First-principles data

- NaClF2 (P63/mmc): GW (G₀W₀@PBE) calculated lowest direct bandgap 6.768 eV
- CaAlGa₃O₇ (P1): HSE06 calculated lowest direct bandgap 4.750 eV
- InAl₄AsSb₄ (R3m), -0.75% [112̄0] uniaxial strain: HSE06 calculated lowest direct bandgap 0.506 eV
- Sb2Se2Te (R-3m), +1.5% shear strain between [11-20] and [0001]: M06 calculated lowest direct bandgap 1.712 eV
- Ge₂Sn₃ (R3m), biaxially strained by +4.5% in the (0001) plane: LC-ωPBE calculated lowest direct bandgap 2.965 eV, energy relative to the unstrained structure 59.36 meV/atom, avg. in-plane stress (+ = tension) 6.929 GPa
- Li2BaSnO4 (I-42m): PBEsol calculated lowest direct bandgap 2.662 eV
- SrCaI₄ (Cmmm): r2SCAN+SOC calculated lowest direct bandgap 3.927 eV
- CdBe4S2Se3 (Imm2), +3% uniaxial strain along [010]: CAM-B3LYP calculated lowest direct bandgap 6.005 eV
- Ga₅AgS₈ (F4̄3m): HSE06 calculated lowest direct bandgap 1.183 eV
- TiIrMgAl (F4̄3m), constrained to the TiIrZnAl lattice: rVV10 calculated lowest direct bandgap 1.235 eV
- GaAl₅SbAs₅ (P3m1), biaxially strained by -4.5% in the (0001) plane: HSE06 calculated lowest direct bandgap 0.978 eV, energy relative to the unstrained structure 53.11 meV/atom, avg. in-plane stress (+ = tension) -8.406 GPa
- HgZn4Te5 (R3m), at 0.5 GPa: DD-r2SCANH+SOC calculated lowest direct bandgap 1.181 eV
- ZnGa₂SiN₄ (I4̄2m), constrained to the ZnIn₂SiN₄ lattice: PBEsol+D3(BJ) calculated lowest direct bandgap 1.635 eV
- In₂AlP₂As (P3m1), biaxially strained by -3% in the (0001) plane: LDA calculated lowest direct bandgap 0.808 eV
- SrBe₂PAs (I4mm): r2SCAN calculated lowest direct bandgap 1.058 eV
- TlSbF₄ (C2), biaxially strained by +1% in the (001) plane: HSE06 calculated lowest direct bandgap 5.454 eV
- AsTeBr (P6₃mc): DD-PBE0 calculated lowest direct bandgap 1.212 eV
- half-Heusler ScPtSb (F4̄3m), biaxially strained by -1% in the (110) plane: SCAN+rVV10 calculated lowest direct bandgap 0.938 eV
- SrCa₂As₂ (P3̄m1), biaxially strained by -2.4% in the (0001) plane: PBEsol calculated lowest direct bandgap 1.704 eV
- CsInI₂ (C2/c): HISS calculated lowest direct bandgap 3.127 eV
- ScAlO3 (R-3), on the lattice of GaAlO3: DD-RSH-CAM calculated lowest direct bandgap 8.757 eV
- Mg₃BN₃ (P4/mmm), biaxially strained by -2% in the (001) plane: LDA calculated lowest direct bandgap 0.690 eV
- Ag2CdSnTe4 (I-42m): HSE06 calculated lowest direct bandgap 0.570 eV
- SrPdO₃ (C2/m), biaxially strained by +1% in the (010) plane: optB86b-vdW calculated lowest direct bandgap 1.591 eV